compound	symmetry	system	lab value	method	remark	result
tetragonal MgF2	-	substitutional Si impurity at the F site	-	r²SCAN with HSE06 band edges	a charge may not be stable; an unsure finite-size correction; the host's gap may be too narrow	charge-state transition level (2-/3-) referenced to the VBM 9.31 eV; charge-state transition level (2-/3-) under the CBM 0.16 eV
BN	F-43m	interstitial Zn	-	hybrid DFT (HSE06)	a lower state may be missing; the guest may have taken a host atom's site; not converged with the cell's size; the host's gap may be too narrow; this method missed its lab check	charge-state transition level (0/-) referenced to the VBM 4.24 eV; charge-state transition level (0/-) under the CBM 1.55 eV; charge-state transition level (-/2-) referenced to the VBM 4.90 eV; charge-state transition level (-/2-) under the CBM 0.89 eV
zinc-blende ZnSe	F-43m	interstitial Na	-	r²SCAN with HSE06 band edges + a hydrogenic model with r²SCAN's band mass	a lower state may be missing; the host's gap may be too narrow	charge-state transition level (+/0) referenced to the VBM 2.40 eV; charge-state transition level (+/0) under the CBM 0.02 eV
CaF2	Fm-3m	substitutional Y impurity at the Ca site	-	hybrid DFT (HSE06)	the host's gap may be too narrow; this method missed its lab check	charge-state transition level (+/0) referenced to the VBM 8.85 eV; charge-state transition level (+/0) under the CBM 0.60 eV
tungstenite (WS2)	P6_3/mmc	substitutional Au impurity at the W site	-	DD-RSH-CAM	spin-orbit coupling matters here, and is left out; less sure for a partly filled d or f shell; a charge may not be stable	charge-state transition level (+/0) referenced to the VBM 0.05 eV; charge-state transition level (+/0) under the CBM 1.57 eV
cubic Y2O3	-	substitutional Au impurity at the Y site, at the 24d position, 6 × O at ⟨d⟩ = 2.28 Å	-	G0W0@r²SCAN + r²SCAN relaxation energies	spin-orbit coupling matters here, and is left out; less sure for a partly filled d or f shell; may be too deep; the host's gap may be too narrow; not converged with the cell's size; not checked against measurements	charge-state transition level (0/2-) referenced to the VBM 2.85 eV
zinc-blende AlP	F-43m	interstitial F	-	r²SCAN with HSE06 band edges	a lower state may be missing	charge-state transition level (+/-) referenced to the VBM 0.67 eV; charge-state transition level (+/-) under the CBM 1.61 eV
Al7InN8	Cm	substitutional Si impurity at the N site, ordered compound, not a random alloy, Wyckoff site 2a, 4 × Al at d_avg = 1.94 Å	-	DD-RSH-CAM	this method missed its lab check	charge-state transition level (+/0) referenced to the VBM 2.45 eV; charge-state transition level (+/0) under the CBM 2.77 eV; charge-state transition level (0/-) referenced to the VBM 3.13 eV; charge-state transition level (0/-) under the CBM 2.10 eV
rhombohedral Bi2Te3	R-3m	C on Bi's site	-	DD-RSH-CAM	spin-orbit coupling matters here, and is left out; this method missed its lab check	charge-state transition level (0/-) referenced to the VBM 0.55 eV; charge-state transition level (0/-) under the CBM 0.15 eV
InP	-	substitutional H impurity at the P site	-	r²SCAN+rVV10 with HSE06 band edges	-	charge-state transition level (2+/0) referenced to the VBM 0.58 eV; charge-state transition level (2+/0) under the CBM 0.83 eV
V_Te in free-standing monolayer GaTe	-	-	-	rev-vdW-DF2	such values missed their lab check	charge-state transition level (2+/+) referenced to the VBM -0.35 eV; charge-state transition level (2+/+) under the CBM 1.81 eV; ε(+2/+1) vs. vacuum -5.85 eV; charge-state transition level (+/0) referenced to the VBM -0.10 eV; charge-state transition level (+/0) under the CBM 1.56 eV; ε(+1/0) vs. vacuum -5.60 eV
cubic SrTiO3	Pm-3m	Ru on Sr's site	-	r²SCAN with HSE06 band edges	less sure for a partly filled d or f shell; the host's gap is unsure	charge-state transition level (2+/+) referenced to the VBM 1.82 eV; charge-state transition level (2+/+) under the CBM 1.51 eV; charge-state transition level (+/0) referenced to the VBM 2.27 eV; charge-state transition level (+/0) under the CBM 1.06 eV
InSb	-	substitutional Mo impurity at the In site	-	hybrid DFT (HSE06)	an unsure finite-size correction; spin-orbit coupling matters here, and is left out; less sure for a partly filled d or f shell; this method missed its lab check	charge-state transition level (+/0) referenced to the VBM 0.32 eV; charge-state transition level (+/0) under the CBM 0.04 eV
beta-Si3N4	P63/m	As on Si's site, net spin 1 μB at charge -2 and 0 μB at charge -3	-	DFT (r2SCAN)	it has rearranged away from the named sites; one charge is never the lowest (negative U); this method missed its lab check	charge-state transition level (2-/3-) referenced to the VBM 4.18 eV; charge-state transition level (2-/3-) under the CBM 0.81 eV
tetragonal ZrO2	-	substitutional Pt impurity at the Zr site	-	DD-RSH-CAM	spin-orbit coupling matters here, and is left out; less sure for a partly filled d or f shell; a charge may not be stable	charge-state transition level (5+/4+) referenced to the VBM 1.43 eV; charge-state transition level (5+/4+) under the CBM 5.24 eV; charge-state transition level (4+/3+) referenced to the VBM 1.46 eV; charge-state transition level (4+/3+) under the CBM 5.21 eV
alpha-quartz SiO2	P3221	vacancy of O next to a vacancy of Si, net spin 0 μB at charge +2 and 1 μB at charge +1, in a metastable form at charge +2	-	DFT (r2SCAN)	a lower electronic state was found; it has rearranged away from the named sites; one charge is never the lowest (negative U); an unsure charge correction; less sure for a partly filled level; one charge would lose its carrier to a band; this method missed its lab check	charge-state transition level (2+/+) referenced to the VBM -0.32 eV; charge-state transition level (2+/+) under the CBM 6.93 eV
tellurium atom replacing selenium in a free-standing GaSe monolayer	-	-	-	r²SCAN+rVV10	such values missed their lab check	charge-state transition level (+/0) referenced to the VBM -0.31 eV; charge-state transition level (+/0) under the CBM 2.90 eV; ε(+1/0) vs. vacuum -6.39 eV
an adatom of Ti on free-standing monolayer 1T-PtS2	-	-	-	r²SCAN+rVV10 with spin–orbit coupling	the same atoms are lower as another defect; such values missed their lab check	charge-state transition level (2+/0) referenced to the VBM -0.10 eV; charge-state transition level (2+/0) under the CBM 2.12 eV; ε(+2/0) vs. vacuum -6.70 eV
Al7ScN8	Cm	substitutional Sn impurity at the Al site, ordered compound, not a random alloy, Wyckoff site 2a, 4 × N at d_avg = 1.91 Å	-	G0W0@r²SCAN + r²SCAN relaxation energies	a charge may not be stable; the host's gap may be too narrow; not converged with the cell's size; not checked against measurements	charge-state transition level (+/0) referenced to the VBM 4.46 eV; charge-state transition level (0/-) referenced to the VBM 4.36 eV; charge-state transition level (-/2-) referenced to the VBM 5.58 eV
vacancy on an inner site of S in free-standing monolayer TiS3	-	-	-	dielectric-dependent range-separated hybrid r²SCAN	a charge is only barely stable; such values missed their lab check	charge-state transition level (2+/+) referenced to the VBM 0.02 eV; charge-state transition level (2+/+) under the CBM 1.49 eV; ε(+2/+1) vs. vacuum -6.01 eV
A-type La2O3	-	Mo interstitial	-	r²SCAN with HSE06 band edges	a lower state may be missing; less sure for a partly filled d or f shell; r2SCAN misplaces the host's 4f levels; an unsure finite-size correction; the host's gap may be too narrow	charge-state transition level (6+/4+) referenced to the VBM 1.80 eV; charge-state transition level (6+/4+) under the CBM 3.49 eV; charge-state transition level (4+/3+) referenced to the VBM 2.22 eV; charge-state transition level (4+/3+) under the CBM 3.06 eV
Ge	-	substitutional Cu impurity, net magnetization 2 μB (q = -1), 1 μB (q = -2)	Ge (Fd-3m): defect level above the valence band 0.33 eV (single crystal, for Cu, acceptor, -/-- transition), defect level below the conduction band 0.26 eV (for Cu, acceptor, substitutional, 2-/3-, Hall vs temperature)	hybrid DFT (HSE06)	the spin is unsure	charge-state transition level (-/2-) referenced to the VBM 0.36 eV; charge-state transition level (-/2-) under the CBM 0.44 eV
alpha-GeSe	Pnma	substitutional Sn impurity at the Se site	-	hybrid DFT (HSE06)	a charge may not be stable	charge-state transition level (0/-) referenced to the VBM 0.81 eV; charge-state transition level (0/-) under the CBM 0.56 eV; charge-state transition level (-/2-) referenced to the VBM 0.81 eV; charge-state transition level (-/2-) under the CBM 0.55 eV
Cu on Mo's site in free-standing monolayer 2H-MoTe2	-	-	-	r²SCAN+rVV10 with spin–orbit coupling	such values missed their lab check	charge-state transition level (2+/+) referenced to the VBM -0.58 eV; charge-state transition level (2+/+) under the CBM 1.62 eV; ε(+2/+1) vs. vacuum -5.53 eV; charge-state transition level (+/0) referenced to the VBM 0.03 eV; charge-state transition level (+/0) under the CBM 1.01 eV; ε(+1/0) vs. vacuum -4.91 eV